diffusion of the pair of substitutional P and a vacancy on Ni sites along the Σ7 (321)[-111] symmetric tilt grain boundary in CsCl-type NiAl | DFT-PBEsol (remark: not checked against measurements; a path might leave an antisite behind) | migration barrier in the easiest direction minus the bulk's: -0.21 eV | migration barrier in the easiest direction minus the bulk's, plus the segregation energy: -1.63 eV
diffusion of the pair of substitutional S and a vacancy on Ru sites along the Σ9 (221)[1-10] symmetric tilt grain boundary in CsCl-type RuAl | RPBE (remark: not checked against measurements; a path might leave an antisite behind; the defect's lowest form includes an antisite, and might come apart) | migration barrier in the easiest direction minus the bulk's: -0.09 eV | migration barrier in the easiest direction minus the bulk's, plus the segregation energy: -1.94 eV